Calculated properties

| Compound | Symmetry | System | Functional | Remark | Result |
|---|---|---|---|---|---|
| beta′-molybdenum(VI) oxide | - | P(Mo) defect (4-fold site), on 1 of 8 sublattice sites | r²SCAN | - | net spin magnetic moment per cell 1 μB; largest local spin magnetic moment μ_spin 0.513 μB |
| Mn2Ba2As2O | C2/m | F(O) defect, on 1 of 4 sublattice sites | HSE06 | doubtful | net spin magnetic moment per cell 0.001 μB; largest local spin magnetic moment μ_spin 4.297 μB |
| orthorhombic lanthanum lutetium oxide | - | Hf(Lu) defect, on 1 of 8 sublattice sites | r²SCAN | - | net spin magnetic moment per cell 1 μB; largest local spin magnetic moment μ_spin 0.205 μB |
| VZrHfS6 | - | Cr(V) defect in a sheet, on 1 of 4 sublattice sites | GGA-PBEsol | - | net spin magnetic moment per cell 5.033 μB; largest local spin magnetic moment μ_spin 2.473 μB |
| CuCr2O4 | Fd-3m | Ni substituting for Cr, 25% Ni | HSE06 | doubtful | net spin magnetic moment per cell 8 μB; largest local spin magnetic moment μ_spin 2.778 μB |
| GaMnLa3S7 | P63 | Se(S) defect (site 1 of 3), on 1 of 14 sublattice sites | BEEF-vdW | not the ground state | net spin magnetic moment per cell 10 μB; largest local spin magnetic moment μ_spin 4.264 μB |
| Ga2MnS2Se2 | P1 | Se(S)^× defect (site 1 of 2), 35-atom supercell | r²SCAN | - | net spin magnetic moment per cell 25 μB; largest local spin magnetic moment μ_spin 4.363 μB |
| Pd12FeTi3 | P-6m2 | V(Ti)^× defect (site 1 of 2), 48-atom supercell | GGA-PBEsol | doubtful | net spin magnetic moment per cell 12.38 μB |
| wurtz-stannite Cu2MgSiS4 | - | Mn(Cu) defect, on 1 of 8 sublattice sites | WC | - | net spin magnetic moment per cell 4.003 μB; largest local spin magnetic moment μ_spin 3.848 μB |
| bismuth oxyselenide | I4/mmm | Fe(Bi) defect, on 1 of 10 sublattice sites | GGA-PBEsol | - | net spin magnetic moment per cell 5 μB; largest local spin magnetic moment μ_spin 3.633 μB |
| BGO | I-43d | Pd(Ge) defect, on 1 of 6 sublattice sites | HLE17 | - | net spin magnetic moment per cell 2.014 μB; largest local spin magnetic moment μ_spin 0.689 μB |
| MnCs3F7 | P4/mbm | Sr(Cs) defect (10-fold site), on 1 of 12 sublattice sites | r2SCAN+rVV10 | - | net spin magnetic moment per cell 13 μB; largest local spin magnetic moment μ_spin 3.015 μB |
| anti-ReO3 copper(I) nitride | - | W(Cu) defect, on 1 of 24 sublattice sites | r2SCAN+rVV10 | doubtful: the moment doesn't fit the electron count, so bands are partly filled on this k-mesh | net spin magnetic moment per cell 1.444 μB; largest local spin magnetic moment μ_spin 0.542 μB |
| MoY2Ba3O9 | P-3m1 | Y(Ba)^× defect (site 1 of 2), 30-atom supercell | r²SCAN | - | net spin magnetic moment per cell 1 μB; largest local spin magnetic moment μ_spin 0.307 μB |
| alpha-silicon nitride | - | Ag(Si) defect (site 1 of 2), on 1 of 24 sublattice sites | OFR2 | - | net spin magnetic moment per cell 1 μB; largest local spin magnetic moment μ_spin 0.262 μB |
| titania-II | Pbcn | H(O) defect, on 1 of 32 sublattice sites | r²SCAN | - | net spin magnetic moment per cell 1 μB; largest local spin magnetic moment μ_spin 0.148 μB |
| cadmium pyrophosphate | P-1 | V(P)^× defect (site 2 of 2), 44-atom supercell | r2SCAN+D4 | - | net spin magnetic moment per cell 3 μB; largest local spin magnetic moment μ_spin 0.881 μB |
| HgMnO3 | R-3 | neutral Hg-on-Mn antisite, 40-atom cell | r2SCAN+rVV10 | - | net spin magnetic moment per cell 1 μB; largest local spin magnetic moment μ_spin 2.582 μB |
| stannite-type CdCu2SiTe4 | - | Co(Cu) defect, on 1 of 8 sublattice sites | GGA-PBEsol | - | net spin magnetic moment per cell 2 μB; largest local spin magnetic moment μ_spin 1.482 μB |
| AuRbI4O12 | C2 | Au(I)^× defect (site 1 of 2), 36-atom supercell | r2SCAN+D3(BJ)-ATM | - | net spin magnetic moment per cell 2 μB; largest local spin magnetic moment μ_spin 0.795 μB |
| magnesium sesquicarbide | Pnnm | Au(Mg) defect, on 1 of 12 sublattice sites | r²SCAN | doubtful: the moment doesn't fit the electron count, so bands are partly filled on this k-mesh | net spin magnetic moment per cell 0.861 μB; largest local spin magnetic moment μ_spin 0.104 μB |
| cubic sodium tetraselenophosphate | - | Sb(Se) defect, on 1 of 16 sublattice sites | LDA | - | net spin magnetic moment per cell 1 μB; largest local spin magnetic moment μ_spin 0.247 μB |
| LuRbFr2F6 | Fm-3m | O(F) defect, on 1 of 18 sublattice sites | BEEF-vdW | - | net spin magnetic moment per cell 1.002 μB; largest local spin magnetic moment μ_spin 0.722 μB |
| Ti3SiO8 | P2/m | neutral O vacancy (site 2 of 4), 48-atom cell | GGA-PBEsol | doubtful: the moment doesn't fit the electron count, so bands are partly filled on this k-mesh | net spin magnetic moment per cell 0.846 μB; largest local spin magnetic moment μ_spin 0.158 μB |
| NiCr2TiO6 | R3 | Bi substituting for Ti, 1 in 4 | r²SCAN | - | net spin magnetic moment per cell 15 μB; largest local spin magnetic moment μ_spin 2.542 μB |
| Ba5Au2O8 | I4/mmm | neutral O interstitial, 30-atom cell | optB88-vdW | doubtful: the moment doesn't fit the electron count, so bands are partly filled on this k-mesh | net spin magnetic moment per cell 1.798 μB; largest local spin magnetic moment μ_spin 0.713 μB |
| Rb2KMnF6 | I4/m | O substituting for F (4-fold site), 1 in 18 | r2SCAN+rVV10 | - | net spin magnetic moment per cell 11 μB; largest local spin magnetic moment μ_spin 3.435 μB |
| Y4Al2O9 | P21/c | neutral Y vacancy (site 4 of 4), 60-atom cell | GGA-PBEsol | - | net spin magnetic moment per cell 3 μB; largest local spin magnetic moment μ_spin 0.580 μB |
| scandium sesquisulfide | Fddd | Pd(Sc) defect (site 1 of 2), on 1 of 16 sublattice sites | r2SCAN+rVV10 | - | net spin magnetic moment per cell 1 μB; largest local spin magnetic moment μ_spin 0.433 μB |
| CdThNAs | R-3m | S(N) defect, on 1 of 8 sublattice sites | MS1 | - | net spin magnetic moment per cell 0.999 μB; largest local spin magnetic moment μ_spin 0.117 μB |
| Bi2Mg2NaK | P4mm | Ge(Bi) defect (site 1 of 2), on 1 of 8 sublattice sites | r²SCAN | doubtful | net spin magnetic moment per cell 0.333 μB; largest local spin magnetic moment μ_spin 0.080 μB |
| Fe2Ge3 | P-4c2 | V(Ge)^× defect (4-fold site), 40-atom supercell | r²SCAN | doubtful | net spin magnetic moment per cell 4 μB; largest local spin magnetic moment μ_spin 2.201 μB |